Simulation summary

A neutral missing La atom in Sr$_{3}$La$_{3}$ScSe$_{8}$ [R$\bar{3}$m] (30-site supercell, all Δμ = 0 relative to the elemental phases) was studied in PET-OMAD-S (machine-learned potential), where its formation enthalpy equals 2.77 eV.